Li4CrO5 (space group C2/c)
functional: DFT-r2SCAN
ΔHf: -2.07 eV per atom

Pt1 S1 Sr1 (space group Pnma)
functional: r2SCAN+rVV10
ΔHf: -1.35 eV per atom

As1 Li4 Pd2 Si1 (space group P-4m2)
functional: DFT-r2SCAN
ΔHf: -0.62 eV per atom

In1 Pt2 Y1 (space group Fm-3m)
functional: DFT-r2SCAN
ΔHf: -0.99 eV per atom

Au3 Cs2 (space group Immm)
functional: r2SCAN+rVV10
ΔHf: -0.32 eV per atom

Mg7HgTa4O18 (space group P3)
functional: DFT-r2SCAN
ΔHf: -2.90 eV per atom

Cl3 Rb1 Sr1 (space group Pnma)
functional: r2SCAN+rVV10
ΔHf: -2.66 eV per atom

Cl6 Pb2 Sn1 (space group P2_1/c)
functional: r2SCAN+rVV10
ΔHf: -1.38 eV per atom